Computed values

Within GGA-PBE, a Zr substitutional on Hf in ordered Hf0.5Ti0.5Si in P2_1/m, no. 11 (under +3% of biaxial strain in the (100) plane (on the ordered crystal's own axes), 12.5% Zr) is found to have a lattice constant a of 5.064 Å, a lattice constant b of 3.830 Å, a lattice constant c of 6.963 Å, a mean distance from the doped site to its 7 nearest neighbours of 2.760 Å and a change in volume per atom of 0.153 %.